DFT results

TmRhTe (F-43m) by r2SCAN+rVV10 -> bulk modulus K 117 GPa
La2CuGe3 (#187) by r2SCAN meta-GGA -> bulk modulus K 75 GPa
Cu3Cd6In3Sn2S14 (#1) by r2SCAN+rVV10 -> bulk modulus K 55 GPa
Rb2Ni3SbO8 (#2) by r2SCAN+U -> bulk modulus K 78 GPa
NaMo3O8 (#38) by r2SCAN meta-GGA -> bulk modulus K 206 GPa
V3P2S (#194) by r2SCAN meta-GGA -> bulk modulus K 106 GPa
ZnWN2 (P63/mmc) by r2SCAN meta-GGA -> bulk modulus K 289 GPa
CdPt3O6 (Cmmm) by r2SCAN meta-GGA -> bulk modulus K 220 GPa
GaVO3 (#148) by r2SCAN+U -> bulk modulus K 229 GPa
Ba4Bi2Cd2O10(O2) (#1) by r2SCAN meta-GGA -> bulk modulus K 90 GPa
GaSiSe (#166) by r2SCAN+rVV10 -> bulk modulus K 41 GPa
HfWRe2N6 (Amm2) by r2SCAN meta-GGA -> bulk modulus K 257 GPa
ThAl4C4 (P-3m1) by r2SCAN meta-GGA -> bulk modulus K 154 GPa
Hf3Mn (#63) by r2SCAN meta-GGA -> bulk modulus K 103 GPa
RuOs (Pmma) by r2SCAN meta-GGA -> bulk modulus K 385 GPa
Rb2HgGe (#63) by r2SCAN meta-GGA -> bulk modulus K 16 GPa
BeGaBO4 (#148) by r2SCAN meta-GGA -> bulk modulus K 172 GPa
Hf5MoN6 (#12) by r2SCAN meta-GGA -> bulk modulus K 284 GPa
MgTe (P6422) by r2SCAN+rVV10 -> bulk modulus K 43 GPa
CaLaAs2 (#194) by r2SCAN meta-GGA -> bulk modulus K 56 GPa
LiNiSi (#62) by r2SCAN meta-GGA -> bulk modulus K 97 GPa
Cu2Mg2CdTe4 (#164) by r2SCAN+rVV10 -> bulk modulus K 59 GPa
K2ZnSb (#160) by r2SCAN meta-GGA -> bulk modulus K 14 GPa
ZnB2Se4 (#82) by r2SCAN meta-GGA -> bulk modulus K 71 GPa
Ba4Sr7GaSb9 (Iba2) by r2SCAN+rVV10 -> bulk modulus K 30 GPa
ScHf7Os8 (#139) by r2SCAN meta-GGA -> bulk modulus K 230 GPa
Zr2ZnIn3 (#65) by r2SCAN meta-GGA -> bulk modulus K 95 GPa
FeRuP8 (#5) by r2SCAN meta-GGA -> bulk modulus K 150 GPa
gallium vanadate (#161) by r2SCAN meta-GGA -> bulk modulus K 60 GPa
silver bismuth disulfide (#166) by r2SCAN meta-GGA -> bulk modulus K 68 GPa
YCuZn4 (#187) by DFT (PBEsol) -> bulk modulus K 101 GPa
Mn2Ga3CrO8 (R-3m) by r2SCAN+U -> bulk modulus K 185 GPa